Simulation summary

[hybrid DFT (HSE06)] interstitial C near the interface of HfO2/SiO2 on Si(001) (model 2), 0.1 Å into the amorphous SiO2 from interface 3, the second interface of SiO2 with HfO2, bonded to 2 O + 1 Si at charge +2, bonded to 1 Hf + 1 O + 1 Si at charge -1 (remark: one site in one model): net spin polarization N↑ − N↓ in charge state -1 = 1 μ_B, shortest interatomic distance from the C atom to a bonded neighbour, O, charge state -1 = 1.356 Å, q_IAO(C), charge state -1 = -0.49 e, maximum Hirshfeld spin moment on a single atom (C), charge state -1 = 0.53 μ_B
[RPBE-D3(0) on r²SCAN+rVV10 geometries] individual Si atom on a suspended single-layer h-BN membrane with an isolated boron monovacancy, at the transition state for passing through: total spin magnetic moment = 1 μ_B
[hybrid DFT (HSE06)] Ni/arsenene (adatom on a free-standing β-phase monolayer) (remark: such sites, shapes and spins missed their lab check): net magnetic moment from spin at q = +1 = 1 μ_B, nearest-neighbor Ni–As distance in charge state +1 = 2.41 Å, Ni atom height h relative to the outer atomic plane of the sheet at charge +1 = 1.18 Å, Bader (QTAIM) charge of the Ni atom, q = +1 = 0.36 e, net magnetic moment from spin at q = 0 = 0.0 μ_B, nearest-neighbor Ni–As distance in charge state 0 = 2.33 Å
[hybrid DFT (HSE06)] gallium on the silicon site near the interface of SiO2 on polar-face Al0.25Ga0.75N, 1.2 Å into the amorphous SiO2 from interface 2, the N face, (000-1), of Al0.25Ga0.75N against SiO2, at a site bonded to 1 N + 3 O (remark: one site in one model): net spin polarization N↑ − N↓ in charge state 0 = 1 μ_B, shortest interatomic distance from the Ga atom to a bonded neighbour, O, charge state 0 = 1.878 Å, q_IAO(Ga), charge state 0 = 1.12 e, maximum Hirshfeld spin moment on a single atom (O), charge state 0 = 0.85 μ_B
[hybrid DFT (HSE06)] an N dangling bond (backed by two Ga and one Al) with Se in place of the N near the interface of Si3N4 on the polar faces of Al0.25Ga0.75N, 1.1 Å into the Al0.25Ga0.75N from interface 2, the N face, (000-1), of Al0.25Ga0.75N against Si3N4 (remark: one site in one model): net spin polarization N↑ − N↓ in charge state 0 = 0.00 μ_B, shortest interatomic distance from the Se atom to a bonded neighbour, Ga, charge state 0 = 2.349 Å, q_IAO(Se), charge state 0 = -0.10 e
[hybrid DFT (HSE06)] a C dangling bond (backed by three C) near the interface of SiO2 on diamond(111), 0.9 Å into the diamond from interface 2 (remark: one site in one model): net spin polarization N↑ − N↓ in charge state +1 = 0.00 μ_B, minimum bond length at the C atom (C–C bond), charge state +1 = 1.459 Å, q_IAO(C), charge state +1 = 0.27 e
[hybrid DFT (HSE06)] O vacancy near the Al2O3/As-terminated In0.5Ga0.5As(001) interface, 3.6 Å into the amorphous Al2O3 from interface 2, the lower As-terminated (001) face of In0.5Ga0.5As against Al2O3, at a site bonded to 3 Al (remark: one site in one model): net spin polarization N↑ − N↓ in charge state +2 = 0.00 μ_B, shortest Al···Al separation across the vacancy, charge state +2 = 3.40 Å
[hybrid DFT (HSE06)] O vacancy with added NH near the interface of SiO2 on relaxed Si0.25Ge0.75(001), 0.0 Å into the amorphous SiO2 from interface 1 (remark: one site in one model): net spin polarization N↑ − N↓ in charge state 0 = 0.00 μ_B
[hybrid DFT (HSE06)] W on Ga's site near the interface of amorphous HfO2 on amorphous InGa3Zn2O8, 0.9 Å into the amorphous InGa3Zn2O8 from interface 2, at a site bonded to 4 O (remark: one site in one model; a charge may be bound only by the small cell): net spin polarization N↑ − N↓ in charge state -1 = 0.00 μ_B, shortest interatomic distance from the W atom to a bonded neighbour, O, charge state -1 = 1.799 Å, q_IAO(W), charge state -1 = 1.33 e
[hybrid DFT (HSE06)] interstitial C near the interface of SiO2 on 4H-SiC(1-100), 0.6 Å into the amorphous SiO2 from interface 2, bonded to 1 C + 1 O at charge +2, bonded to 1 C + 2 Si at charge -2 (remark: one site in one model): net spin polarization N↑ − N↓ in charge state +2 = 0.00 μ_B, shortest interatomic distance from the C atom to a bonded neighbour, O, charge state +2 = 1.183 Å, q_IAO(C), charge state +2 = 0.52 e
[hybrid DFT (HSE06)] an O vacancy near the interface of HfO2 on Ga-terminated GaAs(001), 0.4 Å into the amorphous HfO2 from interface 2, the lower cation-terminated (001) face of GaAs against HfO2, at a site bonded to 2 Ga + 1 Hf (remark: one site in one model): net spin polarization N↑ − N↓ in charge state 0 = 0.00 μ_B, shortest Ga···Ga separation across the vacancy, charge state 0 = 2.75 Å
[hybrid DFT (HSE06)] a Ga vacancy near the interface of pseudomorphic Al0.25Ga0.75N on GaN(0001), 6.2 Å into the GaN from interface 1, the Ga face, (0001), of GaN against Al0.25Ga0.75N, at a site bonded to 4 N (remark: one site in one model; the defect moves or rebonds away from this site): net spin polarization N↑ − N↓ in charge state +4 = 1 μ_B, shortest N···N separation across the vacancy, charge state +4 = 1.26 Å, maximum Hirshfeld spin moment on a single atom (N), charge state +4 = 0.76 μ_B
[hybrid DFT (HSE06)] an O vacancy near the interface of GeO2 on Ge(001), 4.1 Å into the amorphous GeO2 from interface 1, at a site bonded to 2 Ge (remark: one site in one model): net spin polarization N↑ − N↓ in charge state 0 = 0.00 μ_B, shortest Ge···Ge separation across the vacancy, charge state 0 = 2.50 Å
[r²SCAN+rVV10] defect-free freestanding 1H-MoS2 monolayer with one C atom on it, where it lands: total spin magnetic moment = 2 μ_B
[rev-vdW-DF2 on r²SCAN+rVV10 geometries] one bromine atom on suspended defect-free graphene, at the transition state for passing through (remark: bonds of the sheet break open): total spin magnetic moment = 1 μ_B
[hybrid DFT (HSE06)] N vacancy with added H and F near the interface of Al2O3 on GaN(0001), 1.5 Å into the GaN from interface 1, the Ga face, (0001), of GaN against Al2O3 (remark: one site in one model): net spin polarization N↑ − N↓ in charge state -3 = 0.00 μ_B
[hybrid DFT (HSE06)] oxygen interstitial near the heterointerface of an amorphous HfO2 film on amorphous Al2O3, 0.9 Å into the amorphous Al2O3 from interface 2, bonded to 2 O at charge +2, bonded to 2 Al + 2 Hf at charge -2 (remark: one site in one model; its depth differs with its charge): net spin polarization N↑ − N↓ in charge state +1 = 1 μ_B, minimum bond length at the O atom (O–O bond), charge state +1 = 1.358 Å, q_IAO(O), charge state +1 = -0.13 e, maximum Hirshfeld spin moment on a single atom (O), charge state +1 = 0.57 μ_B
[hybrid DFT (HSE06)] a Ga vacancy near the interface of pseudomorphic Al0.5Ga0.5N on GaN(0001), 1.6 Å into the Al0.5Ga0.5N from interface 1, the Ga face, (0001), of GaN against Al0.5Ga0.5N, at a site bonded to 4 N (remark: one site in one model): net spin polarization N↑ − N↓ in charge state 0 = 3 μ_B, shortest N···N separation across the vacancy, charge state 0 = 3.44 Å, maximum Hirshfeld spin moment on a single atom (N), charge state 0 = 0.62 μ_B
[hybrid DFT (HSE06)] V_O defect in the interface region of a-La2O3 on a-SiO2, 4.9 Å into the amorphous La2O3 from interface 2, at a site bonded to 4 La (remark: one site in one model): net spin polarization N↑ − N↓ in charge state 0 = 0.00 μ_B, shortest La···La separation across the vacancy, charge state 0 = 3.63 Å
[DFT (r2SCAN)] extra Co atom in amorphous SiOₓ with x = 1.5, charge 0, mean over cells (remark: the glass is a bond-switching model): net spin moment at the start of migration = 1 μ_B, d_min(Co–X), X = any atom, migration initial state = 2.13 Å, strain energy of the amorphous host at the initial state of the hop = 3.47 eV
[hybrid DFT (HSE06)] an O vacancy with added N near the interface of amorphous La2O3 on amorphous HfO2, 0.5 Å into the amorphous HfO2 from interface 1 (remark: one site in one model): net spin polarization N↑ − N↓ in charge state 0 = 1 μ_B, shortest interatomic distance from the N atom to a bonded neighbour, Hf, charge state 0 = 2.097 Å, q_IAO(N), charge state 0 = -0.61 e, maximum Hirshfeld spin moment on a single atom (N), charge state 0 = 0.72 μ_B
[hybrid DFT (HSE06)] O vacancy with added N near the amorphous SiO2/amorphous InGaZnO4 interface, 1.2 Å into the amorphous InGaZnO4 from interface 2 (remark: one site in one model; the defect moves or rebonds away from this site): net spin polarization N↑ − N↓ in charge state +4 = 1 μ_B, shortest interatomic distance from the N atom to a bonded neighbour, O, charge state +4 = 1.253 Å, q_IAO(N), charge state +4 = 0.11 e, maximum Hirshfeld spin moment on a single atom (N), charge state +4 = 0.48 μ_B
[hybrid DFT (HSE06)] interstitial H near the interface of HfO2 on In-terminated InP(001), 4.5 Å into the InP from interface 2, the lower cation-terminated (001) face of InP against HfO2, bonded to 1 H at charge +1, bonded to 1 In at charge -1 (remark: one site in one model; its depth differs with its charge): net spin polarization N↑ − N↓ in charge state -1 = 0.00 μ_B, shortest interatomic distance from the H atom to a bonded neighbour, In, charge state -1 = 1.843 Å, q_IAO(H), charge state -1 = -0.24 e
[hybrid DFT (HSE06)] Pd adatom on freestanding monolayer 1T-SnSe2 (remark: such sites, shapes and spins missed their lab check): net magnetic moment from spin at q = +2 = 0.0 μ_B, nearest-neighbor Pd–Se distance in charge state +2 = 2.38 Å, Pd atom height h relative to the outer atomic plane of the sheet at charge +2 = 0.19 Å, Bader (QTAIM) charge of the Pd atom, q = +2 = 0.06 e, net magnetic moment from spin at q = +1 = 1 μ_B, nearest-neighbor Pd–Se distance in charge state +1 = 2.42 Å